DFT results

[r2SCAN ΔSCF on r2SCAN+rVV10 geometries] bare W(110), surface W atom (bonded to 10 W, and to Se of the adsorbate; level with the adsorbate-free surface's top heavy atom; one of 3 alike) beside reacted H2Se (split into Se (on W) and 2 × H (on W)), coverage 0.88 per nm² (remark: its lab check passed, but had no case like this; other products may be lower): binding energy of the W 4f7/2 photoemission line (zero at the Fermi level, calibrated using one measured line) = 31.25 eV, W 4f7/2 CLS relative to the substrate component = -0.14 eV, initial-state part of BE(W 4f7/2) − BE(substrate W 4f7/2) = 0.00 eV, ΔBE_final(W 4f7/2) vs. substrate peak = -0.14 eV